| crystal | symmetry | theory | Δn | refractive index n | lab value |
|---|---|---|---|---|---|
| SrLaZrTaO4N2 | Pc, No. 7 | HSE06, of the electrons alone, at long wavelengths | 0.110 | 2.361 | - |
| CoSnTa2O8 | C2/c, No. 15 | HSE06, on the structure from r²SCAN+U, of the electrons alone, at long wavelengths | 0.081 | 2.099 | - |
| MgV4O9 | P4/n, No. 85 | HSE06, on the structure from r²SCAN+U, of the electrons alone, at long wavelengths | 0.032 | 1.960 | - |
| Al2TiO5 | P-1 | r²SCAN, of the electrons alone, at long wavelengths | 0.156 | 1.953 | Al2TiO5 (Cmcm): refractive index = 2.06 (at 589 nm, greatest principal value) |
| La2MgO4 | Cmce, No. 64 | r²SCAN, of the electrons alone, at long wavelengths | 0.113 | 2.110 | - |
| NaAu | Fm-3m, No. 225 | HSE06, of the electrons alone, at long wavelengths | 0.000 | 2.778 | - |
| MgZn2BeO4 | I-42m, No. 121 | r²SCAN, of the electrons alone, at long wavelengths | 0.004 | 1.871 | - |
| MoO3 | P212121, No. 19 | HSE06, of the electrons alone, at long wavelengths | 0.250 | 2.217 | MoO3 (Pnma): refractive index = 2.3 |
| BeAl3As3Te | Pmn21 | HSEsol, of the electrons alone, at long wavelengths | 0.073 | 2.838 | - |
| IrTaO4 | I41md, No. 109 | r²SCANh, of the electrons alone, at long wavelengths | 0.089 | 2.594 | - |
| Al2VO5 | C2/c, No. 15 | HSE06, on the structure from r²SCAN, of the electrons alone, at long wavelengths | 0.133 | 2.061 | - |
| Ba4Mg2B3C9O15N9 | P1, No. 1 | HSE06, of the electrons alone, at long wavelengths | 0.251 | 1.751 | - |
| RbCuMg3Te4 | Pm, No. 6 | HSEsol, of the electrons alone, at long wavelengths | 0.304 | 2.107 | - |
| InPaO3 | Pm-3m, No. 221 | r²SCANh, of the electrons alone, at long wavelengths | 0.000 | 2.424 | - |
| Y2O2Te | I4/mmm, No. 139 | r²SCANh, of the electrons alone, at long wavelengths | 0.278 | 2.450 | - |
| KLaCu2B2S6 | P1, No. 1 | HSE06, of the electrons alone, at long wavelengths | 0.475 | 2.137 | - |
| TaO(AsO4) | C2, No. 5 | r²SCAN, of the electrons alone, at long wavelengths | 0.071 | 2.028 | - |
| Ti7GeO16 | Pmmm, No. 47 | HSE06, of the electrons alone, at long wavelengths | 0.205 | 2.398 | - |
| NaAgPa2N4 | P-3m1 | HSE06, of the electrons alone, at long wavelengths | 0.498 | 2.536 | - |
| Cs4Re2O9 | P4/n | r²SCAN0, of the electrons alone, at long wavelengths | 0.038 | 1.490 | - |
| VO2F | Cc, No. 9 | r²SCAN, of the electrons alone, at long wavelengths | 0.535 | 2.214 | - |
| YCrWO6 | P312, No. 149 | HSE06, on the structure from r²SCAN, of the electrons alone, at long wavelengths | 0.205 | 2.093 | - |
| cubic HfV2O7 | Pa-3, No. 205 | r²SCAN+U, of the electrons alone, at long wavelengths | 0.000 | 1.942 | - |
| Zr3SnO8 | I-42m, No. 121 | r²SCAN, of the electrons alone, at long wavelengths | 0.107 | 2.222 | - |